At the RPA@r2SCAN level, V2Co2SiGe [P-4m2] shows a mixing enthalpy with respect to F-43m VCoGe and F-43m VCoSi of -0.038 meV per atom.